Calculations on rhombohedral NiTe2 [R-3m, rhombohedral] with PET-OMat-S (machine-learned potential) (remark: doubtful: it includes the strain energy of another functional's geometry) yield a formation energy of -0.19 eV per atom. Experiment gives NiTe2 (P-3m1) a formation enthalpy of -0.304 eV/atom (298 K).

Calculations on Ta2PtSi2 [Immm] with PBEsol yield a density of 13.60 g/cm³, a mean distance to the nearest neighbour of 2.467 Å, a lattice constant a of 3.771 Å, a lattice constant b of 5.199 Å, a lattice constant c of 7.639 Å and a mean distance from the Ta site to its 15 nearest neighbours of 2.959 Å.

With MACE-MPA-0 (machine-learned potential), we obtain for triclinic PdCo2Se4 [P-1, triclinic] (chemically ordered, P-1) a transverse speed of sound in a polycrystal of 1.894 km/s and an elastic Debye temperature of 241.3 K.

Calculations on monoclinic CuGeF4 [C2/c, monoclinic] with HSE06 yield a magnetic moment of 0.17 μB per atom.